Simulation summary

A Zn atom (bonded to 5 O at 1.91 to 2.22 Å) in amorphous In-Ga-Zn-O (In:Ga:Zn = 1:4:1) (quenched sample no. 5, free of defects) was studied in r²SCAN (remark: such values missed their lab check; a learned potential made the glass), where its quadrupole coupling C_Q of ⁶⁷Zn equals -14.6 MHz and its field-gradient asymmetry η equals 0.78.
the reaction CH3CH(CH3)OH* → CH3CH(CH2)OH* + H* on Mo(110) precovered with 2.9 (CH3)3CN per nm² (1.75 nm² cell) was studied in RPBE//rev-vdW-DF2, where its energy of the transition state relative to the gas-phase reactant equals 2.07 eV.
Within HISS, an O vacancy near the interface of amorphous SiO2 on amorphous InGaZnO4 (model 2) (1.2 Å into the amorphous InGaZnO4 from interface 1) (remark: one site in one model; one charge is only metastable; the glass itself may hold the carrier; the defect moves or rebonds away from this site; a lower state of another sort isn't counted; an unsure charge correction; a lower structure may be missing; the same calculation in HSE06 missed its lab check) is found to have a transition level above valence band of amorphous InGaZnO4 (+2/0) of 4.05 eV.
Within r2SCAN+rVV10, a loss peak (mostly the antisymmetric C-H stretch of CH3 bonded to Si) in the infrared difference spectrum (after less before, reacting groups only, field normal to the surface, 20 cm-1 line width) of the step O-SiMe3* + InMe3 → O-InMe2* + SiMe4 (earlier: SiMe3(NMe2) binds at O-H and loses NMe2 as HNMe2) on α-cristobalite SiO2(101) with 4.9 single silanols per nm² (1.6 nm² cell) (remark: such values missed their lab check in r2SCAN+rVV10; the product may have lower forms) is found to have a harmonic wavenumber of 3097 cm-1.
The ligand transfer F* + AlCl(CH3)2 → CH3* + AlFCl(CH3), which hands CH3 to a top Sc atom (originally bonded to 6 F) on hexacoordinate site on the (100) face of ScF₃ (1.62 nm² supercell) was studied in rev-vdW-DF2//r2SCAN+rVV10 (remark: r2SCAN+rVV10 missed its lab check on barriers; a higher saddle may lie on the way; a more strongly bound state lies off this path), where its overall barrier (largest rise from any state to a later one, desorption included) equals 2.62 eV.
C_i defect near the interface of nitrided SiO₂ on the (112̄0) face of 4H-SiC (4H-SiC side of interface 2, 0.9 Å deep, C_1Si_2 in the +2 state, Si_4 in the -2 state) was studied in r²SCAN (remark: one site in one model; one charge is only metastable; the defect moves or rebonds away from this site; its depth differs with its charge; the same calculation in HSE06 missed its lab check), where its transition level above valence band of 4H-SiC (+2/+1) equals -0.54 eV.
Within LAK on r2SCAN geometries, an O atom (of a hydroxyl; neighbours Zn at 2.07 Å (which has 4 O), In at 2.22 Å (6 O), In at 2.35 Å (6 O); H at 1.016 Å; 1.02 Å from the defect) at interstitial H (charge -1; as a hydroxyl; nearest metals Zn at 2.2 Å, Zn at 2.4 Å, In at 2.5 Å, Zn at 2.7 Å and In at 2.7 Å) in amorphous In-Ga-Zn-O (In:Ga:Zn = 5:1:6) (remark: such values missed their lab check; a learned potential made the glass; it may ionize in a larger cell; metals trap two of the electrons, and in HSE06 such forms are almost never as stable as charge +1) is found to have a quadrupole coupling C_Q of ¹⁷O of 3.60 MHz and a field-gradient asymmetry η of 0.84.
SnSSe (S/Sn/Se, bottom to top) atop monolayer SnS₂, AbC AcB stacking (stacking notation starts at the bottom, capitals mark anions, common in-plane lattice imposed on the layers) was studied in r2SCAN+rVV10 (remark: not checked against measurements), where its interlayer spacing between the facing atomic planes equals 3.045 Å, its electrostatic potential step (vacuum above minus below) equals 313.4 mV, its interlayer shear mode of rigid layers equals 17.9 cm-1, its interlayer breathing mode of rigid layers equals 30.2 cm-1 and its electron transfer from the lower layer to the upper equals -0.34 ×10¹² cm⁻².
Pt_3/C54-TiSi₂(001) (bare) (most stable structure found, including reactions with the surface) was studied in r2SCAN+rVV10 (remark: may include a change of the surface itself; it reacts with the surface, and a lower structure may well be missing; the thin slab distorts; the surface is metastable, as it has a lower form), where its shortest Pt-Pt distance within the cluster equals 3.11 Å, its shortest distance to a surface Si atom equals 2.24 Å, its net Bader charge on the cluster equals -4.56 e, its net Hirshfeld spin moment on the cluster equals 0.0 μB and its adhesion energy against the free cluster frozen in this shape (positive if bound) equals 19.32 eV.
Sb_Ta in a-Ta₃₉Al₁₄N₄₇ (average over sites) was studied in RPBE on r2SCAN geometries (remark: not checked against measurements; a learned potential made the glass; some hops don't start from their lowest state; sites were chosen for an easy hop of the host's atom), where its barrier to hop into a neighbouring Ta vacancy equals 1.03 eV.
Within HSE06 on r2SCAN+rVV10 geometries, monoclinic (P21/c) HfO2 with La on 6.25% of the cation sites and Nb on 6.25% of the cation sites (clamped to the polar phase's (001) plane at 0% biaxial strain, in its own lowest orientation, one quasi-random Hf28La2Nb2O64 cell) (remark: not checked against measurements) is found to have an energy relative to the polar Pca21 film of -37.4 meV per formula unit.
Within RPBE, substitution of Si by Mo at the coincidence interface formed by the Si-terminated (111) surface of CoSi₂ and the (0001) surface of Ru (one solute per 0.86 nm² of interface, lattice-matched at 7:13 surface cells with a 5.2° twist, mismatch strain of 2% and 2% taken up by Ru) (remark: the same calculation in r2SCAN missed its lab check; an idealized interface, with no sites tried inside the Ru; the conductor would break within itself first) is found to have a Rice-Wang change in the work of separation per solute atom (negative if embrittling) (solute on the CoSi2 fracture surface) of -0.28 eV.